{"compound": "Sb4O4BrF3", "space_group": "Pc", "system": "(100) surface plane", "method": "r2SCAN+rVV10", "surface energy [J/m²]": 0.14}
{"compound": "TiMoC2", "space_group": "P63/mmc", "system": "(10-11) surface plane", "method": "r2SCAN", "surface energy [J/m²]": 3.00}
{"compound": "PdPtP4", "space_group": "P21/c", "system": "(010) surface", "method": "r2SCAN+rVV10", "surface energy [J/m²]": 1.63}
{"compound": "BaPt2S3", "space_group": "P41212", "system": "(201) surface plane", "method": "r2SCAN", "remark": "may be polar", "surface energy [J/m²]": 0.91}
{"compound": "AlVO2(OH)2", "space_group": "C2/m", "system": "(100) surface plane", "method": "r2SCAN+rVV10", "surface energy [J/m²]": 0.67}
{"compound": "MgBe4S5", "space_group": "I-4", "system": "(312) surface plane", "method": "r2SCAN+rVV10", "surface energy [J/m²]": 0.78}
{"compound": "Cu3Au-type ZrIr3", "system": "(211) surface plane", "method": "r2SCAN+rVV10", "surface energy [J/m²]": 3.34}
{"compound": "AgZn2AlTe4", "space_group": "I-42m", "system": "(001) surface plane", "method": "r2SCAN+rVV10", "surface energy [J/m²]": 0.48}
{"compound": "lead ferrotantalate", "space_group": "I4mm", "system": "(112) surface plane", "method": "r2SCAN", "surface energy [J/m²]": 0.85}
{"compound": "CeBi6O12", "space_group": "P1", "system": "(-321) surface", "method": "r2SCAN", "surface energy [J/m²]": 0.47}
{"compound": "Ac2Po3S2", "space_group": "Cmcm", "system": "(010) surface plane", "method": "r2SCAN", "surface energy [J/m²]": 0.05}
{"compound": "Ta2VRe2", "space_group": "P4/mmm", "system": "(103) surface", "method": "r2SCAN", "surface energy [J/m²]": 3.57}
{"compound": "ZnGaAlSiN4", "space_group": "I-4", "system": "(101) surface plane", "method": "r2SCAN", "surface energy [J/m²]": 2.78}
{"compound": "scandium digermanate", "space_group": "P43212", "system": "(102) surface plane", "method": "r2SCAN+rVV10", "surface energy [J/m²]": 1.45}
{"compound": "ordered Sn0.2Ge0.8Se", "space_group": "R3m", "system": "(11-20) surface plane", "method": "r2SCAN+rVV10", "surface energy [J/m²]": 0.40}
{"compound": "InSnSbO6", "space_group": "P42nm", "system": "(201) surface", "method": "r2SCAN", "remark": "may be polar", "surface energy [J/m²]": 1.62}
{"compound": "alumotantite (aluminum orthotantalate)", "system": "(001) surface plane", "method": "r2SCAN", "surface energy [J/m²]": 1.34}
{"compound": "Ti2Fe7Al2Si", "space_group": "Immm", "system": "(010) surface plane", "method": "r2SCAN", "surface energy [J/m²]": 2.43}
{"compound": "Sc2InP", "space_group": "P63/mmc", "system": "(10-12) surface", "method": "r2SCAN", "surface energy [J/m²]": 1.11}
{"compound": "MgFe2PtO6", "space_group": "R3", "system": "(01-12) surface", "method": "r2SCAN+U", "surface energy [J/m²]": 1.49}
{"compound": "lutetium oxysulphate", "space_group": "C2/c", "system": "(20-1) surface plane", "method": "r2SCAN", "surface energy [J/m²]": 0.82}
{"compound": "Cd2PCl", "space_group": "I-42d", "system": "(101) surface", "method": "r2SCAN", "remark": "perhaps lowered by a distortion", "surface energy [J/m²]": 0.40}
{"compound": "Sb3AsO6", "space_group": "P21", "system": "(101) surface plane", "method": "r2SCAN", "remark": "perhaps lowered by a distortion", "surface energy [J/m²]": 0.42}
{"compound": "Ta2Ru4ZnSn", "space_group": "P4/mmm", "system": "(113) surface plane", "method": "r2SCAN", "surface energy [J/m²]": 2.67}
{"compound": "KMnFeO4", "space_group": "P21/m", "system": "(001) surface plane", "method": "r2SCAN+U", "remark": "may be polar", "surface energy [J/m²]": 1.29}
{"compound": "Ca3Mg6Ge2Si3", "space_group": "P63/m", "system": "(11-20) surface plane", "method": "r2SCAN", "remark": "perhaps lowered by a distortion", "surface energy [J/m²]": 0.89}
{"compound": "TaZn3", "space_group": "Pm-3m", "system": "(211) surface plane", "method": "r2SCAN", "surface energy [J/m²]": 2.26}
{"compound": "Cs12Li5AuTa6O24", "space_group": "Cm", "system": "(100) surface plane", "method": "r2SCAN", "remark": "may be polar", "surface energy [J/m²]": 0.26}
{"compound": "Lu5Pb3Ge", "space_group": "C2/m", "system": "(110) surface plane", "method": "r2SCAN", "surface energy [J/m²]": 1.15}
{"compound": "ZnGaGeN3", "space_group": "Pna21", "system": "(100) surface plane", "method": "r2SCAN", "surface energy [J/m²]": 1.81}
{"compound": "YCoWO6", "space_group": "Pna21", "system": "(310) surface, no spin", "method": "r2SCAN+rVV10", "surface energy [J/m²]": 1.41}
{"compound": "Ga2OF4", "space_group": "P21/c", "system": "(100) surface plane", "method": "r2SCAN", "surface energy [J/m²]": 0.68}